Computed values

Crystal, Case, Functional, Remark, ²⁹Si Fermi contact term [MHz], Anisotropic HF interaction constant b for ²⁹Si (defined by A∥ = a + 2b) [MHz]
diamond cubic Si, "cobalt-zinc pair (Coᵢ–Zn_Si), charge -1, spin 1, about C3v symmetry, nucleus: Si with 4 Si at 2.34 to 2.37 Å, 4.44 Å from the atom with the most spin, mean of 6 alike", DD-PBE0 on HSE06 geometries, the isotropic part lacks core polarization, -6.17, -0.70